| crystal | symmetry | case | method | remark | formation energy [eV] |
|---|---|---|---|---|---|
| MoSeTe | No. 187 | v_Mo (q = 0) center (next to 6 Te), pure-element reservoirs, 24-atom supercell | DFT (LDA) | doubtful: it includes the strain energy of another functional's geometry | 2.83 |
| ordered Mg0.4Zn0.6O | No. 160 | v_O (q = 0) center (site 4 of 5), pure-element reservoirs, 30-atom supercell | SevenNet-0 (machine-learned potential) | - | 4.89 |